Calculated properties

Formula  Method  Remark  γGB [J/m²]
Σ17 (410)/[001] symmetrical tilt boundary in FCC Rh  DFT (PBEsol)  the same calculation in r2SCAN missed its lab check  1.831